With HSE06, we obtain for tetragonal B2 C2 Y1 (space group P4/mbm) (relaxed using the r2SCAN functional) a ballistic conductance per area (across the (001) plane) of 0.545 ×10¹⁵ S/m², a ballistic conductance per area (across the (100) plane) of 0.498 ×10¹⁵ S/m², a ballistic conductance per area (across the (110) plane) of 0.502 ×10¹⁵ S/m², a ballistic conductance per area (across the (101) plane) of 0.507 ×10¹⁵ S/m² and a ballistic conductance per area (across the (111) plane) of 0.511 ×10¹⁵ S/m². With LAK, we obtain for hexagonal Hg2 Sr1 (space group P6/mmm) (relaxed using the r2SCAN functional) (remark: the lattice has imaginary phonons at 295 K in one or more functionals) a ballistic conductance per area (across the (0001) plane) of 0.376 ×10¹⁵ S/m², a ballistic conductance per area (across the (10-10) plane) of 0.440 ×10¹⁵ S/m², a ballistic conductance per area (across the (11-20) plane) of 0.428 ×10¹⁵ S/m² and a ballistic conductance per area (across the (10-11) plane) of 0.463 ×10¹⁵ S/m². Calculations on 6R-calcium disilicide (space group R-3m) with r²SCAN+SOC (remark: not checked against measurements) yield a ballistic conductance per area (across the (0001) plane) of 0.100 ×10¹⁵ S/m², a ballistic conductance per area (across the (10-10) plane) of 0.180 ×10¹⁵ S/m², a ballistic conductance per area (across the (11-20) plane) of 0.179 ×10¹⁵ S/m², a ballistic conductance per area (across the (10-11) plane) of 0.181 ×10¹⁵ S/m² and a ballistic conductance per area (mean over all planes) of 0.165 ×10¹⁵ S/m². With r2SCAN, we obtain for Heusler LiIrGa2 (relaxed using the r2SCAN functional) a ballistic conductance per area (across the (001) plane) of 0.915 ×10¹⁵ S/m², a ballistic conductance per area (across the (110) plane) of 0.895 ×10¹⁵ S/m² and a ballistic conductance per area (across the (111) plane) of 0.902 ×10¹⁵ S/m². With TASK, we obtain for fcc calcium metal (space group Fm-3m) (remark: not checked against measurements) a ballistic conductance per area (across the (001) plane) of 0.465 ×10¹⁵ S/m², a ballistic conductance per area (across the (110) plane) of 0.451 ×10¹⁵ S/m², a ballistic conductance per area (across the (111) plane) of 0.449 ×10¹⁵ S/m² and a ballistic conductance per area (mean over all planes) of 0.454 ×10¹⁵ S/m². With r²SCAN+SOC, we obtain for B1 titanium(IV) carbide (remark: not checked against measurements) a ballistic conductance per area (across the (001) plane) of 0.302 ×10¹⁵ S/m², a ballistic conductance per area (across the (110) plane) of 0.319 ×10¹⁵ S/m², a ballistic conductance per area (across the (111) plane) of 0.332 ×10¹⁵ S/m² and a ballistic conductance per area (mean over all planes) of 0.321 ×10¹⁵ S/m². With HSE06, we obtain for orthorhombic Cd3 Y1 (space group Cmcm) (r2SCAN-optimized geometry with lattice parameters c < a < b) a ballistic conductance per area (across the (001) plane) of 0.559 ×10¹⁵ S/m², a ballistic conductance per area (across the (100) plane) of 0.402 ×10¹⁵ S/m², a ballistic conductance per area (across the (010) plane) of 0.425 ×10¹⁵ S/m², a ballistic conductance per area (across the (110) plane) of 0.408 ×10¹⁵ S/m², a ballistic conductance per area (across the (101) plane) of 0.524 ×10¹⁵ S/m² and a ballistic conductance per area (across the (011) plane) of 0.548 ×10¹⁵ S/m². Calculations on MoPt2-type WPt2 (structure optimized with r2SCAN, axes chosen so that c > b > a) with HSE06 yield a ballistic conductance per area (across the (001) plane) of 0.442 ×10¹⁵ S/m², a ballistic conductance per area (across the (100) plane) of 1.14 ×10¹⁵ S/m², a ballistic conductance per area (across the (010) plane) of 0.738 ×10¹⁵ S/m², a ballistic conductance per area (across the (110) plane) of 1.01 ×10¹⁵ S/m², a ballistic conductance per area (across the (101) plane) of 1.09 ×10¹⁵ S/m² and a ballistic conductance per area (across the (011) plane) of 0.686 ×10¹⁵ S/m². With HSE06, we obtain for orthorhombic Hf3 Ni2 Si3 (space group Cmcm) (structure optimized with r2SCAN, axes chosen so that c > b > a) a ballistic conductance per area (across the (001) plane) of 0.436 ×10¹⁵ S/m², a ballistic conductance per area (across the (100) plane) of 0.307 ×10¹⁵ S/m², a ballistic conductance per area (across the (010) plane) of 0.450 ×10¹⁵ S/m², a ballistic conductance per area (across the (110) plane) of 0.337 ×10¹⁵ S/m², a ballistic conductance per area (across the (101) plane) of 0.323 ×10¹⁵ S/m² and a ballistic conductance per area (across the (011) plane) of 0.439 ×10¹⁵ S/m². Calculations on orthorhombic Ca1 In1 Pt1 (space group Pnma) (r²SCAN meta-GGA geometry, axes labelled c, a, b from longest to shortest) with r²SCAN+SOC yield a ballistic conductance per area (across the (111) plane) of 0.471 ×10¹⁵ S/m². With HSE06, we obtain for L12 Al3Sc (space group Pm-3m) (remark: not checked against measurements) a ballistic conductance per area (across the (001) plane) of 0.577 ×10¹⁵ S/m², a ballistic conductance per area (across the (110) plane) of 0.566 ×10¹⁵ S/m², a ballistic conductance per area (across the (111) plane) of 0.540 ×10¹⁵ S/m² and a ballistic conductance per area (mean over all planes) of 0.564 ×10¹⁵ S/m². Calculations on MoBe12 (space group I4/mmm) (r2SCAN structure) with HSE06 yield a ballistic conductance per area (across the (001) plane) of 0.386 ×10¹⁵ S/m², a ballistic conductance per area (across the (100) plane) of 0.285 ×10¹⁵ S/m², a ballistic conductance per area (across the (110) plane) of 0.299 ×10¹⁵ S/m², a ballistic conductance per area (across the (101) plane) of 0.367 ×10¹⁵ S/m² and a ballistic conductance per area (across the (111) plane) of 0.354 ×10¹⁵ S/m². Calculations on NbS (space group P-6m2) with r²SCAN+SOC (remark: not checked against measurements) yield a ballistic conductance per area (across the (0001) plane) of 1.07 ×10¹⁵ S/m², a ballistic conductance per area (across the (10-10) plane) of 0.811 ×10¹⁵ S/m², a ballistic conductance per area (across the (11-20) plane) of 0.815 ×10¹⁵ S/m², a ballistic conductance per area (across the (10-11) plane) of 0.939 ×10¹⁵ S/m² and a ballistic conductance per area (mean over all planes) of 0.908 ×10¹⁵ S/m². Calculations on tetragonal Sr1 Zn11 (space group I4_1/amd) (relaxed using the r2SCAN functional) with r²SCAN+SOC yield a ballistic conductance per area (across the (001) plane) of 0.273 ×10¹⁵ S/m², a ballistic conductance per area (across the (100) plane) of 0.317 ×10¹⁵ S/m², a ballistic conductance per area (across the (110) plane) of 0.311 ×10¹⁵ S/m², a ballistic conductance per area (across the (101) plane) of 0.300 ×10¹⁵ S/m² and a ballistic conductance per area (across the (111) plane) of 0.309 ×10¹⁵ S/m². With r²SCAN+SOC, we obtain for tetragonal Ca1 Cu2 Si2 (space group I4/mmm) (remark: not checked against measurements) a ballistic conductance per area (across the (001) plane) of 0.677 ×10¹⁵ S/m², a ballistic conductance per area (across the (100) plane) of 0.562 ×10¹⁵ S/m², a ballistic conductance per area (across the (110) plane) of 0.555 ×10¹⁵ S/m², a ballistic conductance per area (across the (101) plane) of 0.590 ×10¹⁵ S/m², a ballistic conductance per area (across the (111) plane) of 0.569 ×10¹⁵ S/m² and a ballistic conductance per area (mean over all planes) of 0.609 ×10¹⁵ S/m². Calculations on cubic Lu1 Ru1 (space group Pm-3m) with r²SCAN+SOC (remark: not checked against measurements) yield a ballistic conductance per area (across the (001) plane) of 0.985 ×10¹⁵ S/m², a ballistic conductance per area (across the (110) plane) of 1.09 ×10¹⁵ S/m², a ballistic conductance per area (across the (111) plane) of 1.11 ×10¹⁵ S/m² and a ballistic conductance per area (mean over all planes) of 1.07 ×10¹⁵ S/m². With TASK, we obtain for full-Heusler LiRhGa2 (remark: not checked against measurements) a ballistic conductance per area (across the (001) plane) of 0.927 ×10¹⁵ S/m², a ballistic conductance per area (across the (110) plane) of 0.887 ×10¹⁵ S/m², a ballistic conductance per area (across the (111) plane) of 0.920 ×10¹⁵ S/m² and a ballistic conductance per area (mean over all planes) of 0.911 ×10¹⁵ S/m². Calculations on bcc vanadium metal with LAK (remark: not checked against measurements) yield a ballistic conductance per area (across the (001) plane) of 2.12 ×10¹⁵ S/m², a ballistic conductance per area (across the (110) plane) of 2.02 ×10¹⁵ S/m², a ballistic conductance per area (across the (111) plane) of 2.03 ×10¹⁵ S/m² and a ballistic conductance per area (mean over all planes) of 2.05 ×10¹⁵ S/m². Calculations on cubic In1 Li2 Pt1 (space group F-43m) with HSE06 (remark: not checked against measurements) yield a ballistic conductance per area (across the (001) plane) of 0.830 ×10¹⁵ S/m², a ballistic conductance per area (across the (110) plane) of 0.789 ×10¹⁵ S/m², a ballistic conductance per area (across the (111) plane) of 0.800 ×10¹⁵ S/m² and a ballistic conductance per area (mean over all planes) of 0.805 ×10¹⁵ S/m². With LAK, we obtain for orthorhombic C2 Lu1 Ni1 (space group Amm2) (structure optimized with r2SCAN, axes chosen so that c > b > a) (remark: the lattice has imaginary phonons at 295 K in one or more functionals) a ballistic conductance per area (across the (001) plane) of 0.155 ×10¹⁵ S/m², a ballistic conductance per area (across the (100) plane) of 0.585 ×10¹⁵ S/m², a ballistic conductance per area (across the (010) plane) of 0.265 ×10¹⁵ S/m², a ballistic conductance per area (across the (110) plane) of 0.469 ×10¹⁵ S/m², a ballistic conductance per area (across the (101) plane) of 0.510 ×10¹⁵ S/m² and a ballistic conductance per area (across the (011) plane) of 0.230 ×10¹⁵ S/m². Calculations on shandite Ni3Sn2S2 (relaxed using the r2SCAN functional) with PBEsol yield a ballistic conductance per area (across the (0001) plane) of 0.290 ×10¹⁵ S/m², a ballistic conductance per area (across the (10-10) plane) of 0.401 ×10¹⁵ S/m², a ballistic conductance per area (across the (11-20) plane) of 0.397 ×10¹⁵ S/m² and a ballistic conductance per area (across the (10-11) plane) of 0.384 ×10¹⁵ S/m². Calculations on orthorhombic Au2 P2 Pb1 (space group Cmcm) (geometry optimized at the r²SCAN level, axis convention a < c < b) with LAK yield a ballistic conductance per area (across the (111) plane) of 0.523 ×10¹⁵ S/m². With HSE06, we obtain for orthorhombic Au2 Sr1 (space group Imma) (structure optimized with r2SCAN, axes chosen so that c > b > a) a ballistic conductance per area (across the (001) plane) of 0.406 ×10¹⁵ S/m², a ballistic conductance per area (across the (100) plane) of 0.428 ×10¹⁵ S/m², a ballistic conductance per area (across the (010) plane) of 0.306 ×10¹⁵ S/m², a ballistic conductance per area (across the (110) plane) of 0.424 ×10¹⁵ S/m², a ballistic conductance per area (across the (101) plane) of 0.428 ×10¹⁵ S/m² and a ballistic conductance per area (across the (011) plane) of 0.366 ×10¹⁵ S/m². With HSE06, we obtain for orthorhombic Ge2 Ir1 Y1 (space group Immm) (structure optimized with r2SCAN, axes chosen so that c > b > a) a ballistic conductance per area (across the (111) plane) of 0.391 ×10¹⁵ S/m². With r2SCAN, we obtain for orthorhombic Au3 Lu1 (space group Pmmn) (geometry optimized at the r²SCAN level, axis convention a < c < b) a ballistic conductance per area (across the (111) plane) of 0.525 ×10¹⁵ S/m². Calculations on C14 SrMg2 (space group P63/mmc) (r2SCAN structure) with HSE06 yield a ballistic conductance per area (across the (0001) plane) of 0.326 ×10¹⁵ S/m², a ballistic conductance per area (across the (10-10) plane) of 0.362 ×10¹⁵ S/m², a ballistic conductance per area (across the (11-20) plane) of 0.377 ×10¹⁵ S/m² and a ballistic conductance per area (across the (10-11) plane) of 0.374 ×10¹⁵ S/m². Calculations on ScAuAl (space group P-62c) (r2SCAN structure) with r²SCAN+SOC yield a ballistic conductance per area (across the (0001) plane) of 0.333 ×10¹⁵ S/m², a ballistic conductance per area (across the (10-10) plane) of 0.157 ×10¹⁵ S/m², a ballistic conductance per area (across the (11-20) plane) of 0.152 ×10¹⁵ S/m² and a ballistic conductance per area (across the (10-11) plane) of 0.271 ×10¹⁵ S/m². Calculations on orthorhombic C2 Co1 Lu1 (space group Amm2) (structure optimized with r2SCAN, axes chosen so that c > b > a) with r²SCAN+SOC yield a ballistic conductance per area (across the (111) plane) of 0.383 ×10¹⁵ S/m². With LAK, we obtain for Mg2Ni3Si Laves phase (relaxed using the r2SCAN functional) a ballistic conductance per area (across the (0001) plane) of 0.687 ×10¹⁵ S/m², a ballistic conductance per area (across the (10-10) plane) of 0.347 ×10¹⁵ S/m², a ballistic conductance per area (across the (11-20) plane) of 0.339 ×10¹⁵ S/m² and a ballistic conductance per area (across the (10-11) plane) of 0.365 ×10¹⁵ S/m². Calculations on half-Heusler MgCuSb (relaxed using the r2SCAN functional) with r2SCAN yield a ballistic conductance per area (across the (001) plane) of 0.120 ×10¹⁵ S/m², a ballistic conductance per area (across the (110) plane) of 0.124 ×10¹⁵ S/m² and a ballistic conductance per area (across the (111) plane) of 0.125 ×10¹⁵ S/m². Calculations on CrB-type vanadium monoboride (space group Cmcm) (r2SCAN-optimized geometry with lattice parameters c < a < b) with HSE06 yield a ballistic conductance per area (across the (001) plane) of 0.564 ×10¹⁵ S/m², a ballistic conductance per area (across the (100) plane) of 0.432 ×10¹⁵ S/m², a ballistic conductance per area (across the (010) plane) of 0.546 ×10¹⁵ S/m², a ballistic conductance per area (across the (110) plane) of 0.447 ×10¹⁵ S/m², a ballistic conductance per area (across the (101) plane) of 0.504 ×10¹⁵ S/m² and a ballistic conductance per area (across the (011) plane) of 0.564 ×10¹⁵ S/m². Calculations on BaRu2Ge2 (space group Fddd) (r2SCAN structure, axes a < b < c) with LAK yield a ballistic conductance per area (across the (111) plane) of 0.135 ×10¹⁵ S/m².